DFT results

Within r2SCAN, ordered Ta0.5Nb1.5NiSi2 in Cm, monoclinic is found to have a volume of 14 Å³/atom.